Computed values

At the vdW-DF2 level, 1,3-dimethylimidazol-2-ylidene adsorbed on bare Co(0001) (adsorbed as the whole molecule, 1.19 per square nanometre) shows a shortest bond from adsorbate C to surface Co of 2.02 Å. According to rev-vdW-DF2, adsorbed CH₃CO on Al/Co-terminated CoAl(110) has a shortest bond from adsorbate C to surface Co of 1.87 Å, a shortest bond from adsorbate O to surface Al of 1.89 Å, a shortest bond from adsorbate O to surface Co of 2.04 Å, a C-H bond length within the adsorbate of 1.10 Å, a C-C bond length within the adsorbate of 1.51 Å and a C-O bond length within the adsorbate of 1.37 Å.